DFT results

## trigonal Zr3S5Te (space group P3m1, #156), under uniaxial strain of -1.5% in the [11-20] direction
r²SCAN+D3(BJ) results
mean ε_trans: 0.284 %

## Al2TeSBr2 (space group P-1)
SCAN+rVV10 results
theoretical band-gap energy: 3.2 eV

## orthorhombic LuGeBi (space group Cmcm, #63), at the lattice parameters of YGeBi
HSEsol results
theoretical band-gap energy: 0.0 eV

## hexagonal Ta2WN3 (space group P-62c, #190)
hybrid DFT (HSE06) results
remark: without LO-TO splitting
maximum zone-center phonon frequency (no LO-TO splitting): 694 cm⁻¹

## CsAgAsCl6 (space group C2), -0.5% uniaxial strain along [001]
DFT (r2SCAN) results
cell volume per atom: 34 Å^3/atom

## orthorhombic Rb2PdCl3Br (space group Amm2, #38)
TASK results
remark: doubtful
effective mass of electrons: 1.75 mₑ

## CsCl-type barium telluride, (001) plane strained biaxially by -1.5%
DFT (LDA) results
theoretical Eg^dir: 0.834 eV

## tetragonal Pt8Ni2ZnHg (space group I4/mmm, #139)
MACE-MPA-0 (machine-learned potential) results
remark: without LO-TO splitting
maximum zone-center phonon frequency (no LO-TO splitting): 220 cm⁻¹

## hexagonal CuYIn (space group P63/mmc, #194)
hybrid DFT (HSE06) results
theoretical band-gap energy: 0.0 eV

## rhombohedral BaLi4As2 (space group R-3m, #166)
r²SCAN+rVV10 results
remark: doubtful: it includes the strain energy of another functional's geometry
formation energy: -1.0 eV atom⁻¹

## LaAgZnIn (space group F-43m)
PBEsol+D3(BJ) results
theoretical band-gap energy: 0.0 eV

## trigonal Zn6S5Se (space group P3m1, #156)
OFR2 results
cell volume per atom: 20 Å^3/atom

## tetragonal TlHCl (space group I4/mmm, #139)
DFT (r2SCAN) results
remark: doubtful: two programs disagree under PBEsol
average nearest-neighbour interatomic distance: 2.199 angstrom
c-axis lattice parameter: 18.02 angstrom

## tetragonal magnesium tungstate (MgWO4) (space group I41/a, #88)
DFT (r2SCAN) results
remark: doubtful: two programs disagree under PBEsol
refractive index difference ne − no: 0.009

## orthorhombic PtTe5 (space group Cmmm, #65)
rVV10 results
cell volume per atom: 31 Å^3/atom

## triclinic Lu3CuO6 (space group P-1, #2)
SevenNet-l3i5 (machine-learned potential) results
cell volume per atom: 12 Å^3/atom

## rhombohedral CaCu3 (space group R-3m, #166)
DFT (PBEsol) results
Debye temperature from elastic constants: 298.4 K

## HfTa2W3C6 (space group P4/mmm)
hybrid DFT (HSE06) results
theoretical band-gap energy: 0.0 eV

## monoclinic CuInSSe (space group Cc, #9)
DFT (r2SCAN) results
largest normal-mode wavenumber at the simulation cell's Brillouin-zone center: 303.1 cm⁻¹

## Zn2Ga2S5 (space group P-3m1)
PET-OMAD-S+D3(BJ) (machine-learned potential) results
single-crystal elastic constant C44: 17.93 GPa
νH: 0.287

## rhombohedral FrBe2BO3F2 (space group R32, #155), (0001) plane strained biaxially by +1%
DFT (r2SCAN) results
theoretical Eg^dir: 6.244 eV

## tetragonal BeOsSn (space group I4mm, #107)
DFT (PBEsol) results
theoretical band-gap energy: 0.0 eV

## trigonal BaSn2Te3 (space group P-3m1, #164)
DFT (r2SCAN) results
cell volume per atom: 36 Å^3/atom

## tetragonal Nb3IrRu2 (space group P4/mmm, #123)
DFT (PBEsol) results
K0: 255 GPa